DFT-HSE06 predicts that a CdAs2(001) slab [#92] (5.1 Å thick film) has a surface energy of 0.3 J/m².
DFT-HSE06 gives a Ti4TaAl5(110) slab [#123] (4.0 Å thick film) (remark: doubtful: it includes the strain energy of another functional's geometry) a surface energy of 1.9 J/m².
HSE12s gives a HfPd2Au(110) slab [#123] (4.8 Å thick film) (remark: doubtful: it includes the strain energy of another functional's geometry) a surface energy of 1.3 J/m².
DFT-r2SCAN predicts that a Co4Pt(110) slab [#87] (12.0 Å thick film) (remark: doubtful: it includes the strain energy of another functional's geometry) has a surface energy of 2.5 J/m².
DFT-HSE06 gives a LiAg3Cl4(100) slab [#121] (14.5 Å thick film) a surface energy of 0.3 J/m².
DFT-PBEsol gives a PtNi2Cu3(0001) slab [#166] (18.8 Å thick film) a surface energy of 1.7 J/m².
rev-vdW-DF2 gives a MnCoPtGa(110) slab [#216] (8.4 Å thick film) (remark: doubtful: it includes the strain energy of another functional's geometry) a surface energy of 1.9 J/m².
DFT-r2SCAN gives the (11-20) surface of RaRhF6 [R-3m] (11.4 Å film) (remark: doubtful: the reference from which the result counts may be unsound) a surface energy of 0.2 J/m².
rev-vdW-DF2 gives a CaRhSi(100) slab [#129] (10.2 Å thick film) (remark: doubtful: it includes the strain energy of another functional's geometry) a surface energy of 1.4 J/m².
DFT-HSE06 gives a BiNbO4(010) slab [#15] (5.6 Å thick film) a surface energy of 0.7 J/m².
PET-OMat-S (machine-learned potential) gives the (110) surface of V2Se3 [P-1] (8.0 Å film) (remark: not the ground state) a surface energy of 0.5 J/m².
MS0 gives an In2Te(010) slab [#63] (6.5 Å thick film) (remark: doubtful: it includes the strain energy of another functional's geometry) a surface energy of 0.3 J/m².
PET-MAD-S 1.6+D3(BJ) (machine-learned potential) predicts that a Bi2S2Se(010) slab [#71] (5.5 Å thick film) has a surface energy of 0.2 J/m².
HISS predicts that a Mg2Cd2HgS5(010) slab [#8] (4.1 Å thick film) (remark: doubtful: it includes the strain energy of another functional's geometry) has a surface energy of 0.4 J/m².
SOGGA predicts that the (0001) surface of Co2Ni3Cu [P-3m1] (18.2 Å film) (remark: doubtful: it includes the strain energy of another functional's geometry) has a surface energy of 2.2 J/m².
DFT-HSE06 predicts that a NaLiBe2As2(11-20) slab [#164] (3.8 Å thick film) has a surface energy of 0.6 J/m².
DFT-r2SCAN predicts that a NiAl2(100) slab [#12] (12.8 Å thick film) has a surface energy of 1.2 J/m².
SevenNet-0 (machine-learned potential) gives the (010) surface of Pt2NiCuAl6 [Cm] (4.1 Å film) a surface energy of 1.2 J/m².
PET-OMat-S (machine-learned potential) gives a LaAu3Ge(010) slab [#8] (9.7 Å thick film) a surface energy of 0.8 J/m².
DFT-r2SCAN gives an Au3Ga2Al(001) slab [#59] (5.2 Å thick film) a surface energy of 0.6 J/m².
MACE-MPA-0 (machine-learned potential) gives a Ti4Co3Pd(11-20) slab [#166] (10.6 Å thick film) a surface energy of 1.7 J/m².
HISS gives the (100) surface of MgRuGa [Amm2] (10.5 Å film) (remark: doubtful: it includes the strain energy of another functional's geometry) a surface energy of 1.5 J/m².
r2SCAN+D3(BJ)+SOC predicts that a SrIn2N2(11-20) slab [#194] (7.0 Å thick film) has a surface energy of 1.3 J/m².
HSE12s predicts that the (0001) surface of La2Pd6B [P-3m1] (15.9 Å film) (remark: doubtful: it includes the strain energy of another functional's geometry) has a surface energy of 0.8 J/m².
DFT-PBEsol gives a Zr3RhN(110) slab [#63] (9.4 Å thick film) a surface energy of 2.2 J/m².
DFT (LDA) predicts that a CaMg2S3(010) slab [#71] (5.4 Å thick film) (remark: doubtful: it includes the strain energy of another functional's geometry) has a surface energy of 0.5 J/m².
DFT-r2SCAN predicts that a Zr4CoGa(101) slab [#124] (8.3 Å thick film) has a surface energy of 1.8 J/m².
DFT-PBEsol predicts that a Pd2Au4In3(001) slab [#15] (5.1 Å thick film) has a surface energy of 0.8 J/m².
DFT-r2SCAN predicts that the (110) surface of PuBi [Fm-3m] (6.7 Å film) (remark: not the ground state; doubtful: the cell isn't fully relaxed) has a surface energy of 0.9 J/m².
DFT (LDA) gives a Co3Si(100) slab [#59] (7.9 Å thick film) (remark: doubtful: it includes the strain energy of another functional's geometry) a surface energy of 3.0 J/m².
DFT-HSE06 gives a CuGeAsSe(11-20) slab [#160] (3.9 Å thick film) (remark: doubtful: it includes the strain energy of another functional's geometry) a surface energy of 0.4 J/m².
DFT-r2SCAN gives a Cs2ThH2S4(110) slab [#2] (6.5 Å thick film) a surface energy of 0.4 J/m².